Calculated properties

Bi2Sr2O2Se3 [C2/m], at a pressure of 4 GPa by hybrid DFT (HSE06) → lattice parameter along the a axis 13.15 Å, b-axis length 4.015 Å, cell length c 9.270 Å, ρ_calc 6.944 g cm⁻³, average nearest-neighbor distance 2.419 Å, shortest Sr–neighbor distance in the first coordination shell 2.434 Å
PtPd6Ge4 [P3m1] by DFT-PBEsol → atomic volume 16 A^3/atom
C26H26Br2N2Te3 [P-1] by HISS → theoretical minimum direct energy gap 1.452 eV
HNiOF [R3m], spins up-up-down-down by DFT-PBEsol → average nearest-neighbor distance 1.392 Å
Ga2Co4TaMg [P4/mmm], uniaxial [110] strain of +0.75% by DFT-PBEsol → magnetization M 0.1 μB/atom
rock-salt calcium oxide, (110) biaxial strain, ε = -2.4% by hybrid DFT (HSE06) (remark: doubtful) → energy relative to the unstrained structure 12.92 meV/atom
MoRb4S4 [P-43m] by rSCAN → magnetization M 0.2 μB/atom
NbTaPdTe6 [Cm] by mBEEF → DOS near E_F (about ±0.2 eV) 0.257 states/eV per atom
Ta2Sr3O8 [R-3m] by SevenNet-0 (machine-learned potential) → lowest zone-center optical phonon frequency (negative if imaginary) -102.0 cm^-1
Zn4O3S [I-42m], uniaxially strained by +1.6% along [110], zero transverse strain by DFT-PBEsol → theoretical minimum direct energy gap 0.728 eV
Cu2InAlSe4 [Ama2] by DFT (LDA) (remark: doubtful: it includes the strain energy of another functional's geometry) → relative energy vs. I-42m ordering 32.73 meV/atom
bismuth telluride [P-3m1], (0001) biaxial strain, ε = -1% by HSE06+D3 → conduction-band effective mass 0.13 m_0 [observed: unstrained Bi2Te3 (tetradymite, R-3m): electron mass = 0.58 m_e (density-of-states)]
InAl2Cu4BS8 [C2], (001) biaxial strain, ε = +1% by DFT-PBEsol → conduction-band effective mass 0.20 m_0
VPbO2H [P4/mmm] by hybrid DFT (HSE06) → atomic volume 12 A^3/atom
Al3Ir7 [C2/m], (010) biaxial strain, ε = +1% by DFT (r2SCAN) → DOS near E_F (about ±0.2 eV) 0.508 states/eV per atom, energy relative to the unstrained structure 3.728 meV/atom, average in-plane normal stress (+ tensile, − compressive) 4.106 GPa
Sn2PtS6, sheet by DFT-PBEsol → theoretical minimum direct energy gap 1.876 eV
BaKP [F-43m] by SOGGA (remark: without LO-TO splitting) → maximum zone-center phonon frequency (no LO-TO splitting) 179 cm^-1
TlFeSe2 [C2/m], -1% uniaxial strain along [010] by v2-sregTM (remark: not the ground state; doubtful) → theoretical band gap 0.0 eV [observed: unstrained TlFeSe2 (C2/m): band gap = 0.68 eV (electrical conductivity vs temperature)]
HgCd5Se4Te2 [P3m1] by SOGGA → enthalpy of formation -0.4 eV/atom
Al3Se3S [R-3m] by DFT (LDA) → DOS near E_F (about ±0.4 eV) 0.260 states/eV per atom
Ni5PtCo6 [Immm] by MACE-MPA-0 (machine-learned potential) → lowest zone-center optical phonon frequency (negative if imaginary) 115.9 cm^-1
NiVLa2O6 [R-3], (0001) biaxial strain, ε = +0.5% by DFT (r2SCAN) (remark: not the ground state) → magnetization M 0.3 μB/atom
AgPt2Mg4 [R-3m], (0001) biaxial strain, ε = -2.4% by rev-vdW-DF2 → DOS near E_F (about ±0.2 eV) 0.358 states/eV per atom
AlCuIr [Imma] by MACE-MPA-0 (machine-learned potential) → enthalpy of formation -0.2 eV/atom